DFT results

Bi substituting for Pd in PdSnF6 in P-31c (25% Bi) was studied in PBEsol+DMFT, where its largest lasting moment of a d shell in the paramagnet equals 1.895 μB and its largest instantaneous moment of a d shell equals 1.922 μB.
Within PBEsol+DMFT, In substituting for Ir (In_Ir) in IrNi3 in P4/mmm (1 in 8) is found to have a largest lasting moment of a d shell in the paramagnet of 0.374 μB and a largest instantaneous moment of a d shell of 1.053 μB.
Within PBEsol+DMFT, NiPd5Fe2 in I4/mmm is found to have a largest lasting moment of a d shell in the paramagnet of 2.941 μB and a largest instantaneous moment of a d shell of 3.057 μB.
Fe14AlSi in P4/mmm was studied in PBEsol+DMFT, where its largest lasting moment of a d shell in the paramagnet equals 2.259 μB and its largest instantaneous moment of a d shell equals 2.570 μB.
HfTi2SiO8 in P2 was studied in PBEsol+DMFT, where its largest lasting moment of a d shell in the paramagnet equals 0.037 μB and its largest instantaneous moment of a d shell equals 1.163 μB.
Ta2TiC3 in P-3m1 was studied in PBEsol+DMFT, where its largest lasting moment of a d shell in the paramagnet equals 0.059 μB and its largest instantaneous moment of a d shell equals 1.493 μB.
Within PBEsol+DMFT, Cd substituting for Nb (Cd_Nb) in Heusler NbCo2Al (1 in 8) is found to have a largest lasting moment of a d shell in the paramagnet of 0.582 μB and a largest instantaneous moment of a d shell of 1.706 μB.
Within PBEsol+DMFT, a 2D sheet of TaMoS4 in Pmma (2 layers) is found to have a largest lasting moment of a d shell in the paramagnet of 0.146 μB, a largest instantaneous moment of a d shell of 1.747 μB and a mass enhancement of the quasiparticles of 1.066.
Within PBEsol+DMFT, Dy2IrRu3Si4 in C222 is found to have a largest lasting moment of a d shell in the paramagnet of 0.082 μB, a largest instantaneous moment of a d shell of 1.419 μB and a mass enhancement of the quasiparticles of 1.056.
Within PBEsol+DMFT, a 2D sheet of CoTeI in Pmmn (3 layers) is found to have a largest lasting moment of a d shell in the paramagnet of 0.208 μB, a largest instantaneous moment of a d shell of 1.357 μB and a mass enhancement of the quasiparticles of 1.559.
Fe4Ir7Ni in P-3m1 was studied in PBEsol+DMFT, where its largest lasting moment of a d shell in the paramagnet equals 1.562 μB and its largest instantaneous moment of a d shell equals 2.305 μB.
Within PBEsol+DMFT, a neutral vacant O site (Va_O) in LiMnO2 in Fddd (32-atom cell) is found to have a largest lasting moment of a d shell in the paramagnet of 4.691 μB and a largest instantaneous moment of a d shell of 4.725 μB.
Within PBEsol+DMFT, a 2D sheet of CoTeBr in Pmmn (1 layer) is found to have a largest lasting moment of a d shell in the paramagnet of 0.217 μB, a largest instantaneous moment of a d shell of 1.372 μB and a mass enhancement of the quasiparticles of 1.663.
Within PBEsol+DMFT, a (001)-oriented ScMnGe surface in I4/mmm (6.7 Å film) is found to have a largest lasting moment of a d shell in the paramagnet of 1.805 μB, a largest instantaneous moment of a d shell of 2.562 μB and a mass enhancement of the quasiparticles of 3.688.
Ca2PdPt5Al4 in Cmmm was studied in PBEsol+DMFT, where its largest lasting moment of a d shell in the paramagnet equals 0.000 μB, its largest instantaneous moment of a d shell equals 0.653 μB and its mass enhancement of the quasiparticles equals 1.001.
Rh substituting for Ru (Rh_Ru) (site 1 of 2) in RuCu3O6 in R-3 (1 in 4) was studied in PBEsol+DMFT, where its largest lasting moment of a d shell in the paramagnet equals 1.504 μB and its largest instantaneous moment of a d shell equals 2.189 μB.
Within PBEsol+DMFT, Ta2MnFe in P4/mmm is found to have a largest lasting moment of a d shell in the paramagnet of 0.723 μB, a largest instantaneous moment of a d shell of 1.812 μB and a mass enhancement of the quasiparticles of 1.758.
FePtNi2 in I-4m2 was studied in PBEsol+DMFT, where its largest lasting moment of a d shell in the paramagnet equals 2.618 μB and its largest instantaneous moment of a d shell equals 2.830 μB.
ordered Fe3Si0.25Ge0.75 in Pm-3m was studied in PBEsol+DMFT, where its largest lasting moment of a d shell in the paramagnet equals 2.405 μB and its largest instantaneous moment of a d shell equals 2.643 μB.
a (311)-oriented L12 Fe3Ga surface in Pm-3m (5.4 Å film) was studied in PBEsol+DMFT, where its largest lasting moment of a d shell in the paramagnet equals 2.528 μB and its largest instantaneous moment of a d shell equals 2.736 μB.
Mn substituting for Sn (Mn_Sn) in Sn6SiO8 in F-43m (16.7% Mn) was studied in PBEsol+DMFT, where its largest lasting moment of a d shell in the paramagnet equals 4.842 μB and its largest instantaneous moment of a d shell equals 4.858 μB.
a (100)-oriented Co3Ni surface in Pmmn (11.9 Å film) was studied in PBEsol+DMFT, where its largest lasting moment of a d shell in the paramagnet equals 1.171 μB, its largest instantaneous moment of a d shell equals 1.738 μB and its mass enhancement of the quasiparticles equals 2.674.
B2 RhAl in Pm-3m was studied in PBEsol+DMFT, where its largest lasting moment of a d shell in the paramagnet equals 0.044 μB and its largest instantaneous moment of a d shell equals 1.119 μB.
Li substituting for Ni (Li_Ni) in Fe2NiB2 in P4/mbm (1 in 8) was studied in PBEsol+DMFT, where its largest lasting moment of a d shell in the paramagnet equals 0.794 μB and its largest instantaneous moment of a d shell equals 1.877 μB.